Computed values

Q: What does r2SCAN meta-GGA give for NbCuSe$_2$ (#186)?
A: The perceptual lightness L* is 70, the CIELAB a* is 5, the CIELAB yellow-blue coordinate b* is 2 and the C*$_{ab}$ is 5.

Q: What does r2SCAN meta-GGA give for Fe$_3$CeB$_2$ (#65)?
A: The perceptual lightness L* is 79, the CIELAB a* is 1, the CIELAB yellow-blue coordinate b* is 5 and the C*$_{ab}$ is 5.